{"compound": "Li2PbSb2O7", "space_group": "I4/mmm", "method": "MACE-MPA-0 (machine-learned potential)", "elastic constant C44 [GPa]": 75.90}
{"compound": "sodium metasilicate", "space_group": "Cmc21, No. 36", "system": "+1.2% equibiaxial strain in (010)", "method": "HSE06@PBE", "calculated smallest direct gap [eV]": 5.920}
{"compound": "strontium selenite", "space_group": "P21/m, No. 11", "method": "GGA-PBEsol", "calculated band gap [eV]": 3.63}
{"compound": "titanium trifluoride", "system": "freestanding sheet", "method": "r²SCAN", "calculated band gap [eV]": 0.52}
{"compound": "Ge2Si2TiW", "space_group": "C2, No. 5", "method": "GGA-PBEsol", "volume [Å³/atom]": 14.4}
{"compound": "AlCuNiRu", "space_group": "P4mm, No. 99", "system": "uniaxially strained by -1% along [001]", "method": "GGA-PBEsol", "remark": "doubtful", "uniaxial stress, positive in tension [GPa]": -1.040}
{"compound": "Li16N8Nb2O", "space_group": "R-3, No. 148", "system": "-1.6% equibiaxial strain in (0001)", "method": "HSE06@PBE", "calculated smallest direct gap [eV]": 4.694}
{"compound": "vanadium dioxide", "space_group": "I4/mmm, No. 139", "method": "GGA-PBEsol", "magnetic moment [μB/atom]": 0.32}
{"compound": "Al4RhRu3", "space_group": "Im-3m, No. 229", "method": "PET-OMat-S (machine-learned potential)", "bulk modulus [GPa]": 194}
{"compound": "HfO8Zr3", "space_group": "I4/mmm, No. 139", "method": "GGA-PBE", "formation energy [eV/atom]": -3.35}
{"compound": "SnGe3", "space_group": "P63mc", "system": "-3% uniaxial strain along [0001]", "method": "LDA", "volume [Å³/atom]": 24.9}
{"compound": "HfS4Zr", "system": "freestanding sheet, uniaxial Δa/a0 = +3.6% at fixed transverse dimensions, with a the shortest lattice vector", "method": "LDA", "energy relative to the unstrained cell [meV/atom]": 12.25, "uniaxial stress, positive in tension [N/m]": 2.836}